Calculated properties

HfVGeO6 (P3m1, trigonal), under 10 GPa / r2SCAN+rVV10 / density of states within about 0.2 eV of the Fermi energy 0.524 states/eV per atom / spin polarization P close to the Fermi level 100 % / maximum site-projected spin moment 1.064 Bohr magnetons
TiWN2 (R-3m, rhombohedral), under 1.5 GPa / PBEsol / density of states within about 0.2 eV of the Fermi energy 0.513 states/eV per atom / average electron speed at the Fermi level 6.150 10⁵ m/s
TaSi3C4 (Cm, monoclinic), (100) in-plane biaxial strain of +1.5%, no out-of-plane cell relaxation / PBE / density of states within about 0.2 eV of the Fermi energy 0.209 states/eV per atom / E_strain 5.026 meV/atom / mean in-plane normal stress in the tension-positive convention 5.875 GPa
antiperovskite Sc3BPb / PBE / density of states within about 0.2 eV of the Fermi energy 0.275 states/eV per atom
BaCaFe2O6 (P4/mmm, tetragonal), AFM stacking of FM (001) layers / RPBE (remark: doubtful) / density of states within about 0.2 eV of the Fermi energy 0.200 states/eV per atom
Nb3MoN4 (Pmm2, orthorhombic) / PBEsol / density of states within about 0.2 eV of the Fermi energy 0.272 states/eV per atom
ZrN (P63/mmc, hexagonal) / PBEsol / density of states within about 0.2 eV of the Fermi energy 0.263 states/eV per atom / average electron speed at the Fermi level 4.751 10⁵ m/s
Ti2SiGe3 (C2, monoclinic), -0.5% [001] uniaxial strain / SCAN / density of states within about 0.2 eV of the Fermi energy 0.339 states/eV per atom
HfTaSiGe (Pm, monoclinic) / PBE / density of states within about 0.2 eV of the Fermi energy 0.498 states/eV per atom
Ru3Ir (Pmm2, orthorhombic), (001) in-plane biaxial strain of +4.5%, no out-of-plane cell relaxation / PBEsol / density of states within about 0.2 eV of the Fermi energy 0.998 states/eV per atom
La (I4/mmm, tetragonal) / r2SCAN+SOC / density of states within about 0.2 eV of the Fermi energy 2.053 states/eV per atom / average electron speed at the Fermi level 3.744 10⁵ m/s
MnPtAgSn (F-43m, cubic) / r2SCAN+rVV10 / density of states within about 0.2 eV of the Fermi energy 0.321 states/eV per atom / average electron speed at the Fermi level 7.541 10⁵ m/s / spin polarization P close to the Fermi level -9.21 % / maximum site-projected spin moment 4.090 Bohr magnetons
PtPdNi2Si4 (Pm, monoclinic), (010) in-plane biaxial strain of +0.8% / PBEsol / density of states within about 0.2 eV of the Fermi energy 0.268 states/eV per atom / mean in-plane normal stress in the tension-positive convention 1.472 GPa
BaMg2Pb2 (P4/nmm), -0.75% biaxial strain in the (001) plane / PBEsol / density of states within about 0.2 eV of the Fermi energy 0.218 states/eV per atom / E_strain 0.737 meV/atom / mean in-plane normal stress in the tension-positive convention -0.505 GPa
Pd3In2 (R-3m, rhombohedral), in the Li3In2 lattice / PBE / density of states within about 0.2 eV of the Fermi energy 0.439 states/eV per atom / Drude ħω_p (rms average over x, y and z) 6.411 eV / ħω_p,ab 6.448 eV / c-axis Drude plasma frequency 6.336 eV / (ρλ)_avg over directions 9.971 10⁻¹⁶ Ω m² / product of resistivity and electron mean free path in the ab plane 9.805 10⁻¹⁶ Ω m²
GaAl (P-3m1, trigonal), (0001) in-plane biaxial strain of +3.6%, no out-of-plane cell relaxation / PBE / density of states within about 0.2 eV of the Fermi energy 0.411 states/eV per atom / mean in-plane normal stress in the tension-positive convention 4.084 GPa
FeMn2Ni (P4/mmm, tetragonal) / PBEsol (remark: not the ground state; doubtful) / density of states within about 0.2 eV of the Fermi energy 1.278 states/eV per atom / average electron speed at the Fermi level 2.219 10⁵ m/s / spin polarization P close to the Fermi level -7.80 % / maximum site-projected spin moment 1.788 Bohr magnetons
Au / WC+SOC / density of states within about 0.2 eV of the Fermi energy 0.301 states/eV per atom / average electron speed at the Fermi level 12.71 10⁵ m/s
CoNiGeSi (P21, monoclinic) / RPBE / density of states within about 0.2 eV of the Fermi energy 0.449 states/eV per atom
Fe4HgPb (P-6m2, hexagonal) / PBEsol / density of states within about 0.2 eV of the Fermi energy 0.987 states/eV per atom / spin polarization P close to the Fermi level -57.83 % / maximum site-projected spin moment 2.607 Bohr magnetons
GeSi3C3Sn (P3m1, trigonal) / LDA / density of states within about 0.2 eV of the Fermi energy 0.231 states/eV per atom
cubic SrRuO3 (Pm-3m) / PBE (remark: not the ground state) / density of states within about 0.2 eV of the Fermi energy 0.408 states/eV per atom / spin polarization P close to the Fermi level -9.09 % / E − E(C2/m) 8.17 meV/atom
IrNi3Ge2Si2 (Pm), +2% biaxial strain in the (001) plane / LDA / density of states within about 0.2 eV of the Fermi energy 0.295 states/eV per atom / E_strain 8.687 meV/atom / mean in-plane normal stress in the tension-positive convention 5.137 GPa
Sn2S2SeTe (P3m1, trigonal), (0001) in-plane biaxial strain of +1.5% / PBE+D3(BJ) / density of states within about 0.2 eV of the Fermi energy 0.239 states/eV per atom / E_strain 3.480 meV/atom / mean in-plane normal stress in the tension-positive convention 1.556 GPa